First-principles data

r2SCAN gives a nearest-neighbor C_Ga–Cd_Ga pair in gallium mononitride a complex binding energy ((C_Ga–Cd_Ga)• from C_Ga• + Cd_Ga×, positive if bound) of 1.24 eV and a complex binding energy ((C_Ga–Cd_Ga)× from C_Ga• + Cd_Ga′, positive if bound) of 1.07 eV. DD-RSH-CAM predicts that the point defect Ba_Si in alpha-trisilicon tetranitride [P31c, trigonal] (site 6c at 0.08 0.51 0) has a 300 K emission peak width (FWHM) for capture of a CBM electron by the -1 charge state of 0.75 eV. r2SCAN predicts that a β-magnesium molybdate(1 1 0) slab (top layer O, then O and Mg) has a calculated Eg(surface) of 4.11 eV. r²SCAN+rVV10 gives the nickel manganese selenide Ni₂MnSe₃ [P2₁/m, monoclinic] an energy cost of exfoliation per unit area (ΔE_exf) of 24.1 meV Å⁻², an exfoliation energy E_exf of 76 meV atom⁻¹, a monolayer density of states at the Fermi level of 0.58 per eV per atom, a work function W of the 2D sheet of 5.11 eV and a net magnetisation M of the isolated layer of 1.43 μB per formula unit. HSE06 gives the point defect C_N in ordered In₀.₁₂₅Al₀.₈₇₅N [Cm, monoclinic] (site 2a at 0.28 0 0.67) a zero-phonon line (ZPL) for electron capture at q = 0 of 2.96 eV, a lattice reorganization energy λ (e⁻ capture, initial q = 0) of 0.74 eV, an average phonon energy for electron capture in charge state 0 of 76 meV, a lower bound to the Huang-Rhys S factor for electron capture at a centre in charge state 0 of 9.8, a classical barrier height Eb for radiationless electron capture at defect charge 0 of 1.67 eV and an emission peak energy for radiative electron capture in charge state 0 of 2.22 eV. HSE06 predicts that the point defect Li_Cd in CaAl2Si2-type BaCd₂As₂ has a charge-state transition level (0/-1) referenced to the VBM of 0.01 eV and a charge-state transition level (0/-1) under the CBM of 0.97 eV. r2SCAN gives the (010) surface of Hf2(AsO4)2(SO4) [Cc] (ending in half a plane of Hf over O, 3 O, 2 O, 2 O, AsS, 3 O and O, from the bulk band edges) an EA of 2.79 eV. r2SCAN predicts that the neutral point defect V_Nb in niobium selenide Nb₅Se₄ [I4/m, tetragonal] (site 8h at 0.3 0.37 0, Nb-rich) has a formation energy E_f of 0.05 eV. r2SCAN gives a nearest-neighbor Si_B–V_B pair in zinc-blende boron nitride a complex binding energy ((Si_B–V_B)• from Si_B• + V_B×, positive if bound) of 0.30 eV, a complex binding energy ((Si_B–V_B)× from Si_B• + V_B′, positive if bound) of 1.37 eV and a complex binding energy ((Si_B–V_B)′ from Si_B• + V_B′′, positive if bound) of 2.08 eV. r²SCAN with HSE06 band edges predicts that the point defect Ga_Si in iridium silicide Ir₃Si₅ [P2₁/c, monoclinic] (site 4e at 0.45 0.22 0.31, in the growth that favours it most) has a midgap formation energy of -0.16 eV. r2SCAN gives the (102) surface of TlCu6S4 [I4/mmm] (ending in half a plane of Cu over S) an E_vac − EF of 4.85 eV. r²SCAN with HSE06 band edges gives the point defect V_F in strontium tin fluoride SrSnF₆ [Fm3̄m, cubic] a zero-phonon line energy E_ZPL for capture of a hole by the defect with charge 0 of 5.16 eV, a relaxation energy for hole capture in charge state 0 of 2.28 eV, an average phonon energy for hole capture in charge state 0 of 45 meV, a lower bound on the Huang–Rhys factor S for hole capture in charge state 0 of 50.9, a classical hole capture barrier (q = 0) of 0.91 eV and a photoluminescence peak energy for radiative recombination of a valence-band hole with the defect in charge state 0 of 2.88 eV.